Simulation summary

When Ca2Ir7Al12 (P-6) is calculated with r2SCAN meta-GGA, the elastic modulus c11 is 186 GPa, the elastic modulus c12 is 124 GPa, the elastic modulus c13 is 108 GPa, the elastic modulus c33 is 234 GPa and the elastic modulus c44 is 70.4 GPa.

When PaF5 (I4/m) is calculated with r²SCAN+rVV10, the elastic modulus c11 is 35.1 GPa, the elastic modulus c12 is 20.3 GPa, the elastic modulus c13 is -5.7 GPa, the elastic modulus c33 is 250 GPa, the elastic modulus c44 is 3.7 GPa and the elastic modulus c66 is 21.5 GPa.

When triclinic C26H29HgNO3 (P1, No. 1) is calculated with r²SCAN+rVV10, the elastic modulus c24 is -1.1 GPa, the elastic modulus c25 is -0.6 GPa, the elastic modulus c26 is 2.2 GPa, the elastic modulus c34 is -1.8 GPa, the elastic modulus c35 is 4.7 GPa and the elastic modulus c36 is -1.5 GPa.

When Os3Sn7 (Im-3m) is calculated with r2SCAN meta-GGA, the elastic modulus c11 is 222 GPa, the elastic modulus c12 is 89.0 GPa and the elastic modulus c44 is 24.9 GPa.